{"compound": "gaseous Mo(OMe)3⁻", "system": "triplet, anion of: trimethoxomolybdenum", "method": "r2SCAN-D4//ωB97X-D3(BJ)", "quintet–triplet electronic energy gap (E_Q − E_T) [eV]": 0.11}
{"compound": "amorphous indium gallium zinc oxide with an atomic ratio of In:Ga:Zn = 1:1:2", "system": "Zn atom (bonded to 5 O; to 4 O without the defect; 2.55 Å from the defect) at an O vacancy holding two H (charge +2; as one H on metal and a hydroxyl; the missing O was bonded to 1 In, 1 Ga and 2 Zn; nearest metals In at 2.0 Å, Zn at 2.2 Å, Zn at 2.4 Å, Ga at 2.6 Å and Zn at 3.5 Å)", "method": "r²SCAN", "remark": "such values missed their lab check; a learned potential made the glass; includes a lasting rearrangement of the glass", "⁶⁷Zn quadrupole coupling constant (C_Q) [MHz]": -23.6, "quadrupole asymmetry parameter η": 0.14}
{"compound": "InGaZnO4 (amorphous, low density, 5.24 g/cm³)", "system": "H atom (neighbours Zn at 1.74 Å (which has 4 O), In at 1.86 Å (4 O); nearest O at 2.71 and 2.72 Å) at an O vacancy holding one H (charge +1; as H on metal; the missing O was bonded to 1 In and 2 Zn; nearest metals Zn at 1.8 Å, In at 2.2 Å, Zn at 2.9 Å, Ga at 3.1 Å and Ga at 3.2 Å)", "method": "r²SCAN", "remark": "such values missed their lab check, which had only other elements; a learned potential made the glass", "²H QCC (C_Q) [MHz]": 0.051, "quadrupole asymmetry parameter η": 0.47}
{"compound": "ditantalum silicide (Ta2Si)", "space_group": "I4/mcm, tetragonal", "system": "anti-site disordering, long-range order parameter S = 0.74, with 1 fully ordered and 0 fully disordered", "method": "PBEsol", "rms displacement u_rms of atoms from their lattice sites [Å]": 0.31, "largest principal strain against the perfect crystal at equal volume (in any cell, uncertain by up to 2 points) [%]": 1.1}
{"compound": "bare Cu(111)", "system": "reaction HfCp(NMe2)3 → C11H22HfN3* + H* (by C-H scission; HfCp(NMe2)3 = (cyclopentadienyl)tris(dimethylamido)hafnium) at a full inhibitor layer of hexafluoroacetylacetone (enol) (bound by Hhfac → C5HO2F6* + ½ H2; 2.7 per nm²), less one molecule per cell,, 1.48 nm² cell, gas at 10 Pa", "method": "transition-state theory on optB88-vdW//r2SCAN+rVV10", "remark": "not checked against measurements; an unconfirmed saddle; the inhibitors move aside, over an unknown barrier; with estimated vibrations", "Arrhenius activation energy of the surface reaction starting from the adsorbed state at 250 °C [eV]": 0.47, "log10 of the rate constant from the adsorbed state in s⁻¹ at 250 °C": 8.2, "decadic logarithm of the reaction probability per incident molecule at 250 °C": 0.0}
{"compound": "2-atom ruthenium nucleus on α-cristobalite SiO2(101) bearing 4.9 single (non-geminal) silanols per nm²", "system": "lowest-energy isomer identified, without surface reaction", "method": "HSE06+D3(BJ)//r2SCAN+rVV10", "remark": "the same calculation in r2SCAN+rVV10 missed its lab check; rests on an intact structure that is metastable against reacting with the surface", "energy released per atom on forming the adsorbed cluster from free gas-phase atoms (positive if exothermic) [eV]": 1.62}
{"compound": "reaction Mo(CH2CHCH2)Cp(CO)2* → Mo(CH2CHCH2)Cp(CO)* + CO* on Mo(110) precovered with 11.4 H per nm²", "system": "periodic surface cell of 1.75 square nanometres", "method": "harmonic transition-state theory on r2SCAN+rVV10//rev-vdW-DF2", "remark": "the same calculation in rev-vdW-DF2 missed its lab check on clean surfaces' barriers; no saddle, as the path falls straight to the products; may be too fast, as any rise to the separated fragments isn't counted", "base-10 logarithm of the reaction probability per incident gas molecule at 300 °C, if not blocked by the layer": 0.0}
{"compound": "N at an asymmetric GB (misorientation angle 70°, planes (10 -6 -4 1)/(8 -6 -2 -9)) in Ru (hcp)", "system": "minimum-energy arrangement found, solute density 7.94 atoms nm⁻²", "method": "LAK + Landauer transport", "remark": "the same calculation in r2SCAN missed its lab check on pure metals' clean boundaries; the solute changed the boundary's structure; a lower structure may exist", "segregation-induced change in GB specific resistance [fΩ m²]": 0.108, "resistance–area product (RA) [fΩ m²]": 0.873, "average electron reflection coefficient, incident from the (10 -6 -4 1) grain [%]": 55.3, "average electron reflection coefficient, incident from the (8 -6 -2 -9) grain [%]": 60.7, "Landauer conductance per unit cross-sectional area [×10¹⁵ S/m²]": 0.6639}